{"formula": "Sr2LaSi6", "sg": "P6/mmm", "xc": "r²SCAN", "magnitude of e²qQ/h at the La site [MHz]": 4.62, "highest La NQR frequency [MHz]": 0.990, "EFG Vzz (Si) [×10²¹ V/m²]": -2.95, "asymmetry parameter of the electric field gradient at Si": 0.02}
{"formula": "BeV2O6", "sg": "C2/c", "xc": "r2SCAN shifted to the HSE06 gap", "long-wavelength refractive index": 1.92, "electronic dielectric constant": 3.69, "index of refraction n for 589 nm light": 1.99, "optical birefringence (λ → ∞)": 0.135, "birefringence Δn at 589 nm": 0.146, "V-number": 19}
{"formula": "Zr3VCo8", "sg": "R3m", "xc": "r²SCAN", "resistivity–mean free path product along the worst axis [×10⁻¹⁶ Ω m²]": 15.1, "spin polarization P of the electric current [%]": 10}
{"formula": "K3MgH5", "sg": "I4/mcm", "xc": "r²SCAN", "electron occupation of the 3p subshell per potassium atom": 6.0, "potassium 3p band centre (filled states only, valence band top at zero) [eV]": -13.24, "electron occupation of the 1s subshell per hydrogen atom": 1.6, "hydrogen 1s band centre (filled states only, valence band top at zero) [eV]": -1.39}
{"formula": "CsGd2Ag3Se5", "sg": "Cmcm", "xc": "r2SCAN+rVV10", "C11 [GPa]": 90.3, "C12 [GPa]": 43.2, "C13 [GPa]": 22.0, "C22 [GPa]": 75.6, "C23 [GPa]": 25.0, "C33 [GPa]": 86.8}
{"formula": "FeRh2Ir9", "sg": "P4/mmm", "xc": "r²SCAN", "shear modulus G [GPa]": 200, "Young's modulus of elasticity [GPa]": 500, "Poisson ratio": 0.25, "calculated density [g/cm^3]": 19.7, "bulk modulus [GPa]": 337, "universal anisotropy index A^U": 0.28}
{"formula": "In2TeSe4", "sg": "I4/m", "xc": "r2SCAN+rVV10", "C16 [GPa]": -4.4}
{"formula": "Cs5Np2F12", "sg": "P-1", "xc": "r2SCAN+U", "electron occupation of the 5p subshell per cesium atom": 5.9, "centroid of the occupied Cs 5p PDOS (EF = 0) [eV]": -9.20, "electron occupation of the 6d subshell per neptunium atom": 1.1, "centroid of the occupied Np 6d PDOS (EF = 0) [eV]": -6.14, "electron occupation of the 5f subshell per neptunium atom": 3.8, "centroid of the occupied Np 5f PDOS (EF = 0) [eV]": -1.48}
{"formula": "C2H6OSe", "sg": "P-1", "xc": "r2SCAN+rVV10", "EFG Vzz (O) [×10²¹ V/m²]": 19.0, "asymmetry parameter of the electric field gradient at O": 0.15, "magnitude of e²qQ/h at the O site [MHz]": 11.8, "highest O NQR frequency [MHz]": 3.52, "EFG Vzz (Se) [×10²¹ V/m²]": -34.6, "asymmetry parameter of the electric field gradient at Se": 0.37}
{"formula": "Co2Pd", "sg": "I4/mmm", "xc": "r²SCAN", "orbital-resolved DOS at EF for Co 3d (eV⁻¹ per Co atom)": 0.83, "orbital-resolved DOS at EF for Pd 4d (eV⁻¹ per Pd atom)": 0.39}
{"formula": "Ti2Ru5GeB2", "sg": "P4/mbm", "xc": "r²SCAN", "orbital-resolved DOS at EF for Ti 3d (eV⁻¹ per Ti atom)": 0.43, "orbital-resolved DOS at EF for Ru 4d (eV⁻¹ per Ru atom)": 0.57, "orbital-resolved DOS at EF for Ge 4s (eV⁻¹ per Ge atom)": 0.006, "orbital-resolved DOS at EF for Ge 4p (eV⁻¹ per Ge atom)": 0.11, "orbital-resolved DOS at EF for B 2p (eV⁻¹ per B atom)": 0.079}
{"formula": "LaYTe3", "sg": "Pnma", "xc": "r2SCAN + spin-orbit coupling", "hole-band spin splitting [meV]": 0.00, "coefficient α of the SOC-induced valence-band spin splitting [eV Å]": 0.00, "spin splitting ΔCB [meV]": 0.00, "coefficient α of the linear-in-k spin splitting in the conduction band [eV Å]": 0.00}
{"formula": "Ca2Pd4P3", "sg": "I-4m2", "xc": "r²SCAN", "calculated band gap Eg [eV]": 0.00}
{"formula": "Y2Pd3Au4", "sg": "C2/m", "xc": "r²SCAN", "formation enthalpy [eV per atom]": -0.73}
{"formula": "WRh5Ga4", "sg": "P4/mmm", "xc": "r²SCAN", "calculated band gap Eg [eV]": 0.00}
{"formula": "C16H15N3OS", "sg": "P-1", "xc": "r2SCAN+rVV10 shifted to the HSE06 gap", "threshold energy for direct absorption of 1 per micrometer [eV]": 4.51, "calculated E_onset − Eg [eV]": 0.06, "threshold energy for direct absorption of 10 per micrometer [eV]": 4.76, "α at 589 nm (direct transitions only) [per μm]": 0.00, "ideal PCE at 0.5 μm absorber thickness (direct transitions only) [%]": 0.0}
{"formula": "Ca2CrTiO6", "sg": "P21/c", "xc": "r2SCAN+U", "shear modulus G [GPa]": 111, "Young's modulus of elasticity [GPa]": 279, "Poisson ratio": 0.26, "calculated density [g/cm^3]": 4.23, "bulk modulus [GPa]": 193, "universal anisotropy index A^U": 0.06}
{"formula": "Ag7O8(NO3)", "sg": "Fmm2", "xc": "r²SCAN", "resistivity–mean free path product along the worst axis [×10⁻¹⁶ Ω m²]": 30.6}
{"formula": "C15H15F3N2O2S", "sg": "P-1", "xc": "r2SCAN+rVV10 shifted to the HSE06 gap", "refractive index at 589 nm at 41° to the c axis": 1.69, "refractive index for 589 nm light polarised at an angle of 48° to the b-axis": 1.81, "n(589 nm) at 23° from the a axis": 1.88}
{"formula": "HfAu6Zn", "sg": "C2/m", "xc": "r²SCAN", "real part of the dielectric constant at a wavelength of 633 nm": -5.4, "imaginary dielectric function ε2(633 nm)": 24}
{"formula": "Sn5PTe4", "sg": "Imm2", "xc": "r2SCAN+rVV10", "distance between the nearest tin and phosphorus atoms [Å]": 2.71, "distance between the nearest tin and tellurium atoms [Å]": 3.04}
{"formula": "TlTaOBr2Cl2", "sg": "C2", "xc": "r2SCAN+rVV10", "EFG Vzz (O) [×10²¹ V/m²]": 0.98, "asymmetry parameter of the electric field gradient at O": 0.92, "magnitude of e²qQ/h at the O site [MHz]": 0.608, "highest O NQR frequency [MHz]": 0.163, "EFG Vzz (Br) [×10²¹ V/m²]": 18.4, "asymmetry parameter of the electric field gradient at Br": 0.52}
{"formula": "EuAcS2", "sg": "P4/mmm", "xc": "r2SCAN+rVV10", "C_abs/V of a small sphere in water (400–700 nm) [μm²/μm³]": 25, "C_abs/V of a small sphere in water (700–1350 nm) [μm²/μm³]": 25}
{"formula": "MnPt3Sb8", "sg": "R-3", "xc": "r²SCAN", "largest spin magnetic moment in an atom-centered sphere [μB]": 3.51}